First-principles data

Formula, System, Method, Remark, Result
O interstitial in amorphous Ga2O3, "charge -1, with O bonded to Ga at 1.94 Å, Ga at 2.04 Å", r2SCAN, a learned potential made the glass, Bader charge of that O -0.91 e
second reaction intermediate (IM2) in the aqueous-phase Si–C scission of the SiCN model cluster Si(NH2)3-CH2SiH3 by HF, "3 further explicit waters, etchant at 1 mol/L, associative path; at this point: adduct", B3LYP-D4/C-PCM, -, Si-C distance (bond to the leaving group) 1.945 Å